First-principles data

Cl-exchanged Si(100)-(2×1):H (one H per dimer atom) with 6.8 H per nm² converted to Cl, reaction H(surface) + 1/2 Cl2(g) → Cl(surface) + 1/2 H2(g), 1.18 nm² supercell by rev-vdW-DF2//r²SCAN+rVV10 (remark: r2SCAN+rVV10 missed its lab check on metals) => mean reaction energy (from zero up to this coverage) -1.67 eV
gaseous SbOBr3, name: tribromooxoantimony by r²SCAN-D4//ωB97X-D3(BJ) (remark: not checked against measurements) => vertical ionization energy 10.26 eV, adiabatic ionization energy 9.73 eV, vertical electron affinity 2.22 eV, adiabatic electron affinity 3.36 eV, anion vertical detachment energy 3.95 eV
Ir(111)-(2×2)-O (θ = 1/4, fcc sites), surface Ir atom (bonded to O and 9 Ir, and to Ge of the adsorbate; 1.2 Å below the adsorbate-free surface's top heavy atom; one of 3 alike) beside reacted GeCl4 (split into ClGe (on Ir) and 3 × Cl (on Ir)), θ = 0.98 nm⁻² by r²SCAN on r²SCAN+rVV10 geometries (remark: other products may be lower) => Bader charge of Ir (ground state) 0.11 e, Bader charge of Ir (with the core hole, counting its charge) -0.04 e
H-covered Si(001)-2×1, with its top three layers of Ge, reaction H* + H* → H2(g) (recombinative desorption; both atoms leave one Ge atom) with both atoms from the first of two neighbouring top atoms that aren't dimerised (GeH-H and GeH-H), 2.36 nm² supercell by transition-state theory on RPBE//r²SCAN+rVV10 (remark: r2SCAN+rVV10 missed its lab check on barriers) => log10 of the rate constant of crossing the barrier in s⁻¹ (400 °C) 2.6, log10 of the rate constant of crossing the barrier in s⁻¹ (600 °C) 5.2, log10 of the rate constant of crossing the barrier in s⁻¹ (800 °C) 6.8, log10 of the rate constant of crossing the barrier in s⁻¹ (1000 °C) 7.9
SiO2 (amorphous, Si-CH3 coverage 4.1 nm⁻²), reacted O2 (turned into CH3O2 (with CH3 from the slab, on Si)), θ = 0.69 nm⁻² by r²SCAN on r²SCAN+rVV10 geometries (remark: one small patch, and a learned potential made the glass; other products may be lower) => shift of the vacuum level by the adsorbate (relative to the adsorbate-free surface) -0.04 eV
scission of surface-bound Al(CH3)F2 into surface-bound AlF2 and CH3 on Mo(321) by rev-vdW-DF2 => Al-C distance in the transition state (breaking bond) 2.35 Å, magnitude of the transition state's imaginary frequency (rigid slab) 126 cm-1, net Bader charge on the adsorbate in the transition state -0.45 e, zero-point correction to the forward barrier -0.04 eV
pristine Cu(111), reaction MoCl5 → MoCl4* + Cl* at a full inhibitor layer of acetic acid (bound by AcOH → C2H3O2* + ½ H2; 6.7 per nm²), less one molecule per cell,, surface cell area 1.48 nm² by r²SCAN+rVV10 (remark: not checked against measurements; the inhibitors move aside, over an unknown barrier) => reaction energy (from the separated reactants to the adsorbed products) -2.79 eV
m-ZrO2, point defect Rh_{Zr}, spin magnetic moments of 1 and 0 μB in charge states -2 and -3, respectively by HISS (remark: one charge is never the lowest (negative U); the host also self-traps holes; such values missed their lab check) => vertical emission energy if radiative (hole capture at charge -3) 3.87 eV, vertical photoionization energy (hole release from charge -2) 5.80 eV
InGaZnO4 (amorphous, low density, 5.24 g/cm³), mean spectrum of 8 random O atoms, defect-free, melt-quenched sample 4, broadened by 1 eV, energy scale aligned to the experimental peak of ZnO by LAK with a full core hole on r²SCAN geometries (remark: not checked against measurements; a learned potential made the glass) => peak cross-section of the O K-edge absorption (the only peak) 0.92 Mb
gas-phase reaction e + CCl3O → COCl2 + Cl⁺ + 2e, parent molecule: trichloromethoxy radical by B2GP-PLYP-D3(BJ)//ωB97X-D3(BJ) (remark: not checked against measurements) => thermochemical threshold energy at 0 K 12.07 eV
interstitial H atom in the vicinity of the a-HfO2/a-Al2O3 interface, site in a-Al2O3 at 0.8 Å from interface no. 2, bound to 1 O in the +1 state and to 2 Hf in the -1 state, Fermi energy at the a-HfO2 valence band edge, vs. H2 molecules by DFT (r2SCAN) (remark: one site in one model; the H stays a proton, with its electrons on the stack's own atoms; a charge may be bound only by the small cell; not checked against measurements) => formation energy (charge 0) 2.05 eV
the gas-phase dissociation MgCl(OiPr)⁻ → MgCl + OiPr⁻ by ωB97M-V//ωB97X-D3(BJ) (remark: not checked against measurements) => dissociation energy at 0 K 3.02 eV
In-Ga-Zn oxide (amorphous, 3:1:1 metal atomic ratio), Zn atom (bonded to 4 O; 2.68 Å from the defect) at interstitial H (charge -1; as a hydroxyl; nearest metals In at 2.5 Å, Zn at 2.7 Å, In at 2.7 Å, In at 2.8 Å and In at 3.1 Å) by DFT (r2SCAN) (remark: such values missed their lab check; a learned potential made the glass; it may ionize in a larger cell; metals trap two of the electrons, and in HSE06 such forms are almost never as stable as charge +1; includes a lasting rearrangement of the glass) => quadrupole coupling C_Q of ⁶⁷Zn 20.6 MHz, field-gradient asymmetry η 0.10
(10-10) slab in vacuum with 6 cation layers cleaved from bulk wurtzite GaN (space group P6_3mc), (2×1) cell, 2 H2O(ads)/33 Å² on each side by r²SCAN on r²SCAN+rVV10 geometries (remark: the same calculation in r2SCAN+rVV10 missed its lab check) => surface energy (mean of both faces, relative to the crystal and free H2O at 0 K) -0.53 J/m², energy change from the bare film (per H2O taken up, negative if favorable) -2.479 eV
Ni2Al3 (P-3m1), 0.2 at.% excess Al by PBEsol + transition-state theory with r²SCAN vibrations (remark: the same calculation in r2SCAN missed its lab check on diffusion in compounds; leaves out a mechanism that could be faster; a lower path may exist) => Arrhenius activation energy at 300 °C of the net-transport (not tracer) diffusivity of whole formula units (along c) 2.93 eV, log10 of the net-transport (not tracer) diffusivity of whole formula units in cm²/s at 100 °C (along c) -43.5, log10 of the net-transport (not tracer) diffusivity of whole formula units in cm²/s at 300 °C (along c) -29.5, log10 of the net-transport (not tracer) diffusivity of whole formula units in cm²/s at 400 °C (along c) -25.7
gaseous [CuH]2 by PBE0-D3(BJ) => shortest Cu-H distance (centre to ligand) 1.509 Å, longest Cu-H distance (centre to ligand) 1.638 Å, intrinsic atomic orbital charge on the central Cu 0.32 e, Bader charge on the central Cu 0.25 e, distance between the two central atoms 2.345 Å